First-principles data

trigonal Pt-Cu compound Pt₂Cu₃ (space group P3̄m1) / DFT (PBEsol) / formation enthalpy 0.15 eV per atom
Hf3TiC4 (space group Pm-3m) / r2SCAN meta-GGA (remark: doubtful: it includes the strain energy of another functional's geometry) / formation enthalpy -1.09 eV per atom
tetragonal Zr-Cu compound ZrCu (space group P4/nmm) / r2SCAN meta-GGA / formation enthalpy -0.13 eV per atom
ilmenite CdO₃Sn / DFT (PBEsol) / formation enthalpy -1.52 eV per atom
cubic V-Fe-Bi compound VFeBi (space group F4̄3m) / DFT (PBEsol) / formation enthalpy 0.15 eV per atom
trigonal molybdenum aluminum nitride MoAlN₂ (space group P3m1) / DFT (PBEsol) / formation enthalpy -0.70 eV per atom
cubic PSb₃Sc₄ (space group Pm3̄m) / DFT (PBEsol) / formation enthalpy -1.04 eV per atom
rhombohedral Br₂CsO₆Rb (space group R3m) / r2SCAN meta-GGA (remark: doubtful) / formation enthalpy -0.75 eV per atom
AlHfC2 (space group P-6m2) / PET-OMat-S (machine-learned potential) / formation enthalpy -0.10 eV per atom
tetragonal CHfN₃Ti₃ (space group P4mm) / DFT (PBEsol) / formation enthalpy -1.67 eV per atom
trigonal CHfNNb (space group P3m1) / DFT (PBEsol) / formation enthalpy -1.16 eV per atom
cubic Zn-In compound ZnIn₂ (space group Fm3̄m) / PET-OMat-S (machine-learned potential) / formation enthalpy 0.03 eV per atom
TiWRuAg (space group P4mm) / r²SCAN+SOC / formation enthalpy 0.04 eV per atom
CaMg2P2 (space group P-3m1) / r2SCAN meta-GGA / formation enthalpy -1.15 eV per atom
Ba3Al3Si2GeH3 (space group R3) / PET-OMAD-S (machine-learned potential) / formation enthalpy -0.50 eV per atom
cubic bismuth hydride BiH₃ (space group Pm3̄m) / DFT (PBEsol) / formation enthalpy 0.45 eV per atom